CuAuTe in Cmcm, (010) surface, 17.7 Å film by LDA → workfunction 4.4 eV
In3 P2 Sb1 in Imm2, (010)-oriented surface, 6.5 Å film by PBEsol → workfunction 4.6 eV
In2 P1 Sb1, (11-20) slab, about 8 Å thick (on the ordered crystal's own axes), with As for the outermost P by r2SCAN → workfunction 4.6 eV
Cd1 Mg3 in Pm-3m, (111)-oriented surface, 7.6 Å film by PBEsol → workfunction 3.9 eV
Au2 Mn1 in I4/mmm, (001)-oriented surface, 17.2 Å film by PBEsol → workfunction 5.0 eV
Al5 Nb1 in P6322, (10-10)-oriented surface, 8.7 Å film by PBE → workfunction 3.9 eV
Al1 Ge1 Sr1 in P-6m2, (11-20)-oriented surface, 8.6 Å film by PBEsol+SOC → workfunction 3.7 eV
C1 Hf1 Mo1 N1 in P3m1, (11-20)-oriented surface, 8.9 Å film by LDA → workfunction 3.9 eV
Hf1 N4 Ti3 in C2/m, (010)-oriented surface, 7.6 Å film by r2SCAN → workfunction 3.0 eV
B1 HfN, (001)-oriented surface, 6.8 Å film by PBE → workfunction 2.3 eV [measured: HfN (Fm-3m): work function = 3.7 eV]
Ge1 Si1 W1 in Cmmm, (100)-oriented surface, 9.3 Å film by PBE → workfunction 4.4 eV
HfPtSi2 in Pmc21, (010) surface, 13.6 Å film by r2SCAN → workfunction 3.5 eV
L12 Zr3Al, (111)-oriented surface, 5.1 Å film by PBE → workfunction 4.0 eV
Se6 Ta1 Ti2 in C2/m, 2D sheet, 1 layer by r2SCAN+SOC → workfunction 5.1 eV
SrAg2 in Imma, (110) surface, 6.2 Å film by AM05 → workfunction 2.8 eV
S1 Te2 Zr3 in R32, (10-10)-oriented surface, 9.2 Å film by PBE → workfunction 3.6 eV